compound	symmetry	theory	result	observed
stannite Cu$_2$GeS$_4$Zn	I$\bar{4}$2m	HSE06 hybrid DFT	calculated E$_g$^dir 1.63 eV	band gap = 2.25 eV (stannite, 300 K, direct)
Sr2ZrTeO6	R-3	HSE06 hybrid DFT	calculated band gap 2.77 eV	-